Calculated properties

Mn₂₃C₆ (Fm-3m, No. 225); DFT (r2SCAN) (remark: doubtful); density of states N(E) averaged over approximately E_F ± 0.4 eV 0.699 states/eV per atom; spin polarization near the Fermi level 6.24 %; largest single-site spin moment (m_max) 3.489 μB
Ca3Hf2Se7 (I4/mmm); DFT (PBEsol); density of states N(E) averaged over approximately E_F ± 0.4 eV 0.143 states/eV per atom